According to r²SCAN, the complex formed by an oxygen vacancy defect and gallium-site hafnium (Vac_O–Hf_Ga) in β-gallium(III) oxide (on the 6-fold O-coordinated Ga site (mean Ga–O 2.00 Å) and the 4-fold Ga-coordinated O site (mean O–Ga 2.01 Å), magnetic moment 1 μB in the +2 charge state and 0 μB in the +1 state, metastable configuration for charges +2 and +1) (remark: one charge is never the lowest (negative U); the pair isn't bound at some charges) has a mass-weighted displacement ΔQ between the charge states (+2/+1) of 3.68 amu^½ Å and a largest displacement of an atom between the charge states (+2/+1) of 0.31 Å.
At the ωB97X-D3(BJ) level, the transition state of the gas-phase abstraction Ru(cymene)(tmm) + F → Ru(cyclo[C(C(CH3)2)CHCHC(CH3)CHCH])(tmm) + HF (doublet path; cymene: p-cymene, tmm: trimethylenemethane) shows a magnitude of the imaginary frequency of 1340 cm-1, a Ru-F distance (additional bond between the two reactants) of 2.69 Å, a Ru-F Mayer bond order (additional bond between the two reactants) of 0.19, a total Hirshfeld charge on the first reactant's atoms of 0.33 e and a net spin population on the first reactant's atoms of 0.91.
According to r2SCAN on HSE06 geometries, C on Al's site next to La on Al's site in alpha-Al2O3 (R-3c) (charge +2, spin 1/2, about C1 symmetry, nucleus: O with 3 Al at 1.79 to 1.98 Å, 2.08 Å from the atom with the most spin) (remark: in a test radical the isotropic part was over 25% off the all-electron value) has an isotropic ¹⁷O hyperfine coupling a of -97.3 MHz and an axial ¹⁷O hyperfine coupling b (A∥ = a + 2b) of -56.8 MHz.
According to LDA on r2SCAN+rVV10 geometries, the 180° domain wall on (010) in polar orthorhombic (Pca21) ZrO2 (with the tetragonal pattern reversed and the polar layers in register, which is locally Pbca, strained across the polar axis by +3% along a and 0% along b) (remark: not checked against measurements) has a wall energy of -7 mJ/m².
At the transition-state theory on r2SCAN+rVV10 level, Zn/Al(100) (single adatom) (remark: this method missed its lab check on barriers) shows a rate per path of hopping in the easiest direction (25 °C) of 0.54 s⁻¹, a rate per path of hopping in the easiest direction (100 °C) of 230 s⁻¹, a rate per path of hopping in the easiest direction (250 °C) of 230000 s⁻¹ and a rate per path of hopping in the easiest direction (400 °C) of 1.1e+07 s⁻¹.
At the TASK level, Hf-site Zn near the a-HfO2/a-In3GaZn2O8 interface (6-coordinated site (all O) in amorphous HfO2, 1.7 Å away from interface 2) (remark: one site in one model; involves a charge at which the stack's own anions bond to each other; not converged with the cell's size; the same calculation in HSE06 missed its lab check) shows a transition level above valence band of amorphous In3GaZn2O8 (+2/0) of 0.27 eV and a transition level above valence band of amorphous In3GaZn2O8 (0/-2) of 0.49 eV.
At the ωB97M-V//r2SCAN+rVV10 level, HNMe2 adsorbed on AlN(0001), with OH on three in four of the top Al atoms and H2O on the rest (coverage 1.00 per nm², reacted: C2H8N (with H from the surface, unbound)) (remark: not checked against measurements; the slab has an unscreened polarization field; the surface is metastable, as it has a lower form; other products may be lower) shows a reactive adsorption energy from the gas (negative if exothermic) of -1.08 eV.
According to LC-ωPBE-D3(BJ)/SMD//B3LYP-D4, the reaction of the SiGe model cluster SiH(GeH3)(OH)-GeH3 with OH⁻ and N(CH3)4⁺ in water that breaks the Si–Ge bond (3 additional explicit water molecules, 1 M preassociated etchant, associative pathway) (remark: this method missed its lab check; the change with temperature is unreliable; ωB97M-V's barriers for Ge and SiGe are far above those from measured etch rates) has a log10 of the Eyring rate per bond in s⁻¹ (80 °C, 1 mol/L of preassociated etchant) of 3.1.
According to rev-vdW-DF2, the reaction SiHCl3* → SiHCl2* + Cl* on Si-terminated tetragonal MoSi2(112) precovered with 3.6 (Cp) per nm² (slab area 1.65 × 10⁻¹⁴ cm² per cell) (remark: this method missed its lab check on clean surfaces' barriers; the barrier may be too high, as the path starts above the reactants' lowest state; the layer rearranges into a higher form than its reference, and a lower one may exist; the search may have missed a lower arrangement of the layer; DFT didn't follow the whole path) has an activation barrier from the adsorbed reactant of 1.81 eV and an energy of the transition state relative to the gas-phase reactant of 1.47 eV.
At the r²SCAN level, vacancy-assisted palladium migration in trimolybdenum silicide (Pm-3n, No. 223) (substitutional on the Mo site, paired with V_Mo) (remark: this method missed its lab check; an upper bound) shows an activation energy of diffusion at a fixed vacancy concentration of 1.95 eV.
At the PBEsol on HSE06 geometries level, the complex formed by zirconium-site yttrium and oxygen-site nitrogen (Y_Zr–N_O) in ordered Hf0.5Zr0.5O2 (Pc, No. 7) (polar orthorhombic phase, Hf and Zr in alternate (001) planes, charge +1, spin 1/2, on the O site with 2 Hf and 1 Zr at a mean 2.11 Å, about C1 symmetry, nucleus: O with 2 Zr at 2.04 to 2.12 Å and 1 Hf at 2.20 Å, 2.61 Å from the atom with the most spin) shows an isotropic ¹⁷O hyperfine coupling a of -5.03 MHz, an axial ¹⁷O hyperfine coupling b (A∥ = a + 2b) of -5.94 MHz, a quadrupole coupling eQVzz/h of ¹⁷O of 1.15 MHz and a net spin on the atom (in its Voronoi cell) of 0.038 electrons.
According to r²SCAN, H interstitial at the coincidence-site-lattice interface between B20 CoSi(001) and Ti-terminated TiN(111) (most favourable interstitial site, a single solute atom per 1.15 nm², 6:15 in-plane cell ratio, misoriented by 0°, TiN strained 1.5%/-2.4%) (remark: not checked against measurements; an idealized interface, with no sites tried inside the TiN; r2SCAN probably overstates its magnetism; the host has moments that may be an artifact; the interface was relaxed in a higher electronic state) has a segregation energy from an interstitial site in bulk CoSi (negative if bound) of -1.20 eV.
At the HSE06 (relaxed in HSE06) level, F on O's site in amorphous In-Ga-Zn oxide (In:Ga:Zn = 1:3:2) (at an O site originally bonded to Ga at 1.89 Å, Zn at 1.99 Å, Zn at 1.99 Å, Zn at 2.00 Å, Fermi level at the conduction band minimum, against ½F2 and ½O2) (remark: a learned potential made the glass; not checked against measurements; one site in one model) shows a formation energy (charge +1) of -0.66 eV.
According to harmonic transition-state theory on RPBE//rev-vdW-DF2, the conversion of surface-bound CH3CH2I to surface-bound C2H5 and one I adatom on Rh(111) with acac preadsorbed at an areal density of 1.9 nm⁻² (1.57 nm² cell, acac: acetylacetonate) has a log10 of the backward rate constant in s⁻¹ (300 °C, per site at unit coverages) of -1.8.
At the ωB97M-V/SMD//B3LYP-D4 level, Si–Si bond rupture on H₂O attack in aqueous medium (silicon represented by the cluster Si(SiH3)(OH)2–SiH3) (cluster-continuum, 1 added explicit waters, pure H2O, addition–elimination via an adduct) (remark: this method missed its lab check) shows an electronic energy of the reactant complex relative to the separated reactants of -34.8 kJ/mol, an electronic energy of the first transition state relative to the separated reactants (Si-O forms and 2 H transfers) of 67.3 kJ/mol, an electronic energy of the intermediate relative to the separated reactants (adduct) of 50.1 kJ/mol, an electronic energy of the second transition state relative to the separated reactants (Si-Si breaks and H transfer) of 73.8 kJ/mol and an electronic energy of the product complex relative to the separated reactants of -134.4 kJ/mol.
At the rev-vdW-DF2 level, the band of the bend of SiH bonded to three Si (2 modes per cell) beside the reacting site before the step Si2H6(g) → SiH3* + SiH3* (at two bonded surface atoms (bare Si and bare Ge)) on Si(110) covered with hydrogen except at the reacting site (computational cell 1.3 nm² in area) (remark: not checked against measurements) shows an infrared intensity (per cell, field normal to the surface) of 1.1 km/mol.
According to r2SCAN-D4//ωB97X-D3(BJ), the pre-reactive complex for the protonolysis reaction In(CH3)3 + H2O2 → In(CH3)2(OOH) + CH4 in the gas phase (2S+1 = 1) (remark: not checked against measurements) has an enthalpy at 298 K relative to the separated reactants of -41.0 kJ/mol.
According to r²SCAN, decohesion at a (0001) layer of osmium atoms substituting for ruthenium in ruthenium (P63/mmc, No. 194) (osmium sheet concentration 3.95/nm², equivalent to 1 in every 4 primitive planar cells, neutral supercell, split at an interlayer distance of 2.13 Å) has a rigid separation energy (at a rigid opening of 0.25 Å) of 0.486 J/m², a rigid separation energy (at a rigid opening of 0.45 Å) of 1.243 J/m², a rigid separation energy (at a rigid opening of 0.51 Å) of 1.484 J/m², a rigid separation energy (at a rigid opening of 0.65 Å) of 2.042 J/m², a rigid separation energy (at a rigid opening of 0.9 Å) of 2.975 J/m² and a rigid separation energy (at a rigid opening of 1.4 Å) of 4.387 J/m².
At the r²SCAN level, oxygen-site bromine (Br_O) in bixbyite indium(III) oxide (Ia-3, No. 206) (spin-polarized, total moment 0 μB at charge state +3 and 1 μB at charge state +2) (remark: one charge would lose its carrier to a band; the carrier changes its orbital on the way; from an extrapolated curve; such barriers missed their lab check, and real ones can be far lower) shows a classical capture barrier from the configuration-coordinate curves (electron capture at charge +3) of 0.05 eV and a Marcus capture barrier (electron capture at charge +3) of 0.01 eV.
According to r²SCAN, an As dangling bond (back-bonded to two Ga) near the Al2O3/As-terminated GaAs(001) interface (0.7 Å into the GaAs from interface 1, the upper As-terminated (001) face of GaAs against Al2O3, total charge 0, reaction: As-H → H in one of that atom's back bonds) (remark: one path at one site in one model; the bonds that change differ from those named; not checked against measurements) has a forward barrier of 1.69 eV.
According to r2SCAN with half a core hole, an O atom (neighbours In at 2.11 Å (which has 5 O), In at 2.12 Å (6 O), In at 2.29 Å (5 O), In at 2.57 Å (6 O); 2.57 Å from the defect) at an O vacancy (charge 0; the missing O was bonded to 3 In; nearest metals In at 1.6 Å, In at 1.9 Å, In at 2.3 Å, In at 3.3 Å and In at 3.5 Å) in In-Ga-O in the amorphous phase (In:Ga at. ratio 2:1) (remark: such values missed their lab check; a learned potential made the glass) has a shift of the onset of the O K-edge absorption (relative to the same atom without the defect) of -0.38 eV and a shift of the centroid of the O K-edge absorption (relative to the same atom without the defect) of -0.24 eV.
At the PBEsol level, the band of the rock of CH2 bonded to C and Ir (mixed with the rock of CH3 bonded to C; 2 modes per cell) at the reacting site after the step ZnEt* → Zn* + Et* (earlier: ZnEt2 dissociates at its bond to Et) on adsorbate-free Ir(111) (computational cell 1.0 nm² in area) (remark: such values missed their lab check in r2SCAN+rVV10; the product may have lower forms) shows a harmonic wavenumber (intensity-weighted mean) of 623 cm-1.
According to r2SCAN+rVV10, a free-standing (100) film of 6 cation layers cut from rutile (P42/mnm) GeO2 (2×2 cell, with 3 H2O taken up on each face per 51 Å² cell) (remark: not checked against measurements; sensitive to the arrangement of H; the k-mesh can miss a band edge) has an ionisation energy (mean of both faces) of 6.90 eV, an electron affinity (mean of both faces) of 4.05 eV and a calculated band gap (counting any surface states) of 2.85 eV.
According to LDA on r2SCAN+rVV10 geometries, a free-standing (111) slab of polar orthorhombic (Pca21) ZrO2 with 6 cation layers (polar axis along c, 1×2 supercell (92 Å²) with 2 OH⁻ adsorbed on the positive surface and 2 H⁺ on the negative, 1 Si substituting for Zr in the positive surface's outermost cation layer) (remark: not checked against measurements; includes a lasting rearrangement of the host; sensitive to the arrangement of H) has a change on doping in the vacuum-level step (polarization's positive face minus polarization's negative face) of -0.14 eV.
At the r2SCAN with HSE06 band edges level, a ruthenium interstitial defect (Ru_i) in YAl3N4 (Cm, No. 8) (atomically ordered alloy) (remark: a lower state may be missing; the guest may have taken a host atom's site) shows a zero phonon line (electron capture at charge +2) of 1.87 eV, a relaxation energy (electron capture at charge +2) of 0.82 eV, a mean phonon energy (electron capture at charge +2) of 54 meV, a lower bound on the Huang Rhys factor (electron capture at charge +2) of 15.3, a classical barrier to nonradiative capture (electron capture at charge +2) of 0.34 eV and an emission width at 300 K (electron capture at charge +2) of 0.56 eV.
According to r²SCAN, a platinum interstitial defect (Pt_i) in 4H-silicon carbide (P63mc, No. 186) (4H polytype, charge -2, atom: C with 3 Si at 1.80 to 1.86 Å and 1 Pt at 2.04 Å, 2.0 Å from the defect) has a Bader charge of C (ground state) of -2.29 e and a change in the Bader charge of C (from the perfect crystal) of 0.44 e.
At the PBEsol level, La-doped orthorhombic Pbcn HfO2 with 12.5% of cation sites doped and charge-compensating O vacancies on 3.12% of O sites (polar-phase (001) in-plane lattice, ε_∥ = -2%, this phase in its lowest-energy epitaxial orientation, single quasirandom Hf28La4O62 supercell) (remark: not checked against measurements) shows a shortest edge of the pseudocubic cell of 4.989 Å, a middle edge of the pseudocubic cell of 5.156 Å and a longest edge of the pseudocubic cell of 5.531 Å.
According to LAK on r2SCAN geometries, a metal with a share of the trapped electrons at an O vacancy (charge 0) in InGaZnO4 in a low-density amorphous state at 5.53 g/cm³ (remark: such values missed their lab check, which had only other elements; a learned potential made the glass; some sites may ionize in a larger cell; some sites include a lasting rearrangement of the glass) has a size of the quadrupole coupling C_Q of ¹¹⁵In (mean over 26 sites where that is In) of 272 MHz, a size of the quadrupole coupling C_Q of ¹¹⁵In (lowest of 26 sites where that is In) of 93 MHz, a size of the quadrupole coupling C_Q of ¹¹⁵In (highest of 26 sites where that is In) of 437 MHz and a scatter (1σ) of the size of the quadrupole coupling C_Q of ¹¹⁵In (over 26 sites where that is In) of 85 MHz.
According to r2SCAN + T-matrix and Boltzmann transport, interstitial Cr in zinc-blende GaAs (F-43m) (charge +1, 5 unpaired electrons, no free-carrier scattering, 1e20 defects/cm³) (remark: this method missed its lab check on dopants that give free carriers; the defect's scattering is probably a little low; leaves out scattering by the defect's spin or reorientation) has a lattice thermal conductivity at 300 K (free paths limited by boundaries to 20 nm) of 5.48 W/(m K), a lattice thermal conductivity at 300 K (free paths limited by boundaries to 100 nm) of 10.4 W/(m K) and a lattice thermal conductivity at 300 K (free paths limited by boundaries to 1000 nm) of 17.5 W/(m K).
According to HSE06 on r2SCAN geometries, AlP (F-43m) with Te on 1.56% of the P sites (3.8×10²⁰ cm⁻³) (periodic array of neutral dopants, at the undoped r2SCAN lattice, no spin-orbit coupling) (remark: this method missed its lab check) has an optical effective mass (undoped host with as many electrons in rigid bands) of 0.375 m_e and a unscreened plasma energy (undoped host with as many electrons in rigid bands) of 1.18 eV.
According to HSE06 ΔSCF on r2SCAN+rVV10 geometries, an O atom (bonded to C and Al, and to Si of the surface) of intact adsorbed AlMe2(OiPr) on siloxane-terminated α-quartz SiO2(0001) surface (coverage 0.70 × 10¹⁴ cm⁻²) (remark: its lab check passed, but had no case like this) has a core-level O 1s binding energy (from the vacuum level of the adsorbate-free surface, calibrated to one measured line) of 537.94 eV and a core-level O 1s binding-energy shift (relative to the substrate's own line) of -0.36 eV.
At the HSE06 on r2SCAN geometries level, Zn-substituted GaP (F-43m, Ga-site dopant fraction 6.25%, dopant concentration 1.5×10²¹ cm⁻³) (periodic charge-neutral doping, pristine r2SCAN lattice constants, SOC not included) (remark: not checked against measurements) shows a Fermi level below the valence band edge of 0.321 eV and a Fermi level below the conduction band edge of 2.538 eV.